Computed values

W(110) (clean surface), reaction WCl5 → WCl4* + Cl* at a full inhibitor layer of aniline (bound by aniline → C6H6N* + ½ H2; 2.0 per nm²), less one molecule per cell,, 1.48 nm² supercell, gas pressure 10 Pa
functional: transition-state theory on r2SCAN+rVV10
remark: not checked against measurements; the product can fall back, so it assumes a further step that takes 1 s; with estimated vibrations
log10 of the site-normalized net reaction rate in s⁻¹ at 250 °C, with competing channels neglected: 1.3
log10 of the site-normalized net reaction rate in s⁻¹ at 400 °C, with competing channels neglected: 1.0
log10 of the site-normalized net reaction rate in s⁻¹ at 550 °C, with competing channels neglected: 0.8